| Formula | Space group | System | Functional | Remark | Result |
|---|---|---|---|---|---|
| tetragonal VCo | P4/nmm, tetragonal | - | GGA-PBEsol | - | DOS near EF (about ±0.2 eV) 1.180 states/eV per atom; average vF 1.803 10⁵ m/s; spin polarization near EF -51.04 %; maximum local spin moment 0.920 Bohr magnetons |
| monoclinic ZrVS₃Se | Pm, monoclinic | +1.5% uniaxial strain parallel to [010] | r2SCAN+rVV10 | - | DOS near EF (about ±0.2 eV) 0.316 states/eV per atom; spin polarization near EF 81.62 %; maximum local spin moment 1.316 Bohr magnetons |
| tetragonal Mn₂FeIr₂CoGa₂ | P4̄m2, tetragonal | - | PBEsol+SOC | - | DOS near EF (about ±0.2 eV) 0.741 states/eV per atom; maximum local spin moment 2.847 Bohr magnetons; largest single-atom μ_orb (magnitude) 0.080 Bohr magnetons |
| tetragonal RuGe₂ | P4/mmm, tetragonal | lattice parameters set to RuSi₂ values | SCAN | - | DOS near EF (about ±0.2 eV) 0.262 states/eV per atom |
| V4WC4N | R-3m | on the lattice of Ti4WC4N | GGA-PBEsol | - | DOS near EF (about ±0.2 eV) 0.573 states/eV per atom |
| orthorhombic Zr₂V₂CN₃ | Cmmm, orthorhombic | - | vdW-DF3-opt1 | - | DOS near EF (about ±0.2 eV) 0.522 states/eV per atom |
| Sc4RuCu2Zn | R-3m | - | WC | - | DOS near EF (about ±0.2 eV) 0.703 states/eV per atom |
| tetragonal CoNi₆Sb | P4/mmm, tetragonal | +0.5% isotropic strain within the (110) plane | GGA-PBEsol | - | DOS near EF (about ±0.2 eV) 1.284 states/eV per atom; spin polarization near EF -71.31 %; maximum local spin moment 1.835 Bohr magnetons; energy relative to the unstrained structure 0.560 meV per atom; average of the two in-plane principal stresses (tension taken as positive) 1.692 GPa |
| orthorhombic WNiGa | Cmmm, orthorhombic | lattice parameters set to WNiAl values | LDA | - | DOS near EF (about ±0.2 eV) 0.595 states/eV per atom |
| hexagonal VCu₃ | P6₃/mmc, hexagonal | - | BLYP+SOC | not the ground state | DOS near EF (about ±0.2 eV) 0.912 states/eV per atom; maximum local spin moment 1.453 Bohr magnetons; largest single-atom μ_orb (magnitude) 0.007 Bohr magnetons |
| orthorhombic CdZr₃O | Cmcm, orthorhombic | - | AM05 | - | DOS near EF (about ±0.2 eV) 0.684 states/eV per atom |
| tetragonal LaCo₂B₂ | I4/mmm, tetragonal | lattice parameters set to LaTi₂B₂ values | GGA-PBEsol | - | DOS near EF (about ±0.2 eV) 0.808 states/eV per atom |
| monoclinic FeNb₂TeS₅ | Cm, monoclinic | - | rVV10 | - | DOS near EF (about ±0.2 eV) 0.359 states/eV per atom; maximum local spin moment 2.186 Bohr magnetons |
| Ti6CoS2 | P-62m | +5.4% shear strain between [0001] and [1-100] | GGA-PBEsol | - | DOS near EF (about ±0.2 eV) 0.688 states/eV per atom; energy relative to the unstrained structure 12.69 meV per atom; shear component of the stress tensor 5.356 GPa |
| trigonal Rh₂Al₃ | P3̄m1, trigonal | - | GGA-PBEsol | - | DOS near EF (about ±0.2 eV) 0.574 states/eV per atom |
| Fe5PtCoNi3 | P4mm | -0.8% biaxial strain in the (001) plane | MGGAC | - | DOS near EF (about ±0.2 eV) 0.670 states/eV per atom; spin polarization near EF -61.29 %; maximum local spin moment 3.005 Bohr magnetons |
| hexagonal Co₄RhNi | P6̄m2, hexagonal | - | r2SCAN+rVV10 | - | DOS near EF (about ±0.2 eV) 0.675 states/eV per atom; spin polarization near EF -54.67 %; polycrystalline shear modulus in the Voigt-Reuss-Hill approximation 107.1 GPa; E_Hill 279.5 GPa; elastic constant C11 390.2 GPa; elastic constant C12 195.9 GPa |
| MgHf3N4 | I4/mmm | +2.25% uniaxial strain along [001] | r2SCAN+rVV10 | - | DOS near EF (about ±0.2 eV) 0.188 states/eV per atom |
| tetragonal WCo₂Cu | I4/mmm, tetragonal | - | GGA-PBEsol | - | DOS near EF (about ±0.2 eV) 0.551 states/eV per atom; average vF 3.900 10⁵ m/s; polycrystalline shear modulus in the Voigt-Reuss-Hill approximation 118.5 GPa; E_Hill 311.5 GPa; elastic constant C11 366.7 GPa; elastic constant C12 223.7 GPa |
| BaLa2O2 | I4/mmm | - | rSCAN | doubtful: the average over energy may be far from the value at the Fermi level itself, and can even change the other way | DOS near EF (about ±0.2 eV) 0.894 states/eV per atom |
| orthorhombic TiTaCu₅Pt | Pmm2, orthorhombic | - | GGA-PBEsol | - | DOS near EF (about ±0.2 eV) 0.696 states/eV per atom |
| tetragonal Sc₂CoIn | P4/mmm, tetragonal | - | GGA-PBEsol | - | DOS near EF (about ±0.2 eV) 0.513 states/eV per atom; average vF 4.229 10⁵ m/s; spin polarization near EF 4.52 %; maximum local spin moment 0.783 Bohr magnetons; spin-orbit-induced magnetic anisotropy energy (positive for an easy axis) -0.002 meV per atom; magneto-crystalline anisotropy energy (MAE) per volume (positive values favour an easy axis) -0.017 MJ/m³ |
| rhombohedral Sc₄IrNi₂Zn | R3̄m, rhombohedral | - | r²SCAN | - | DOS near EF (about ±0.2 eV) 0.579 states/eV per atom |
| tetragonal HfCu₆Sb | P4/mmm, tetragonal | - | N12 | - | DOS near EF (about ±0.2 eV) 0.320 states/eV per atom |